gaseous InCl3(CO); PBE0-D3(BJ); In-Cl distance (centre to ligand): 2.310 Å; In-C distance (centre to ligand): 2.579 Å; intrinsic atomic orbital charge on the central In: 0.94 e; Bader charge on the central In: 1.65 e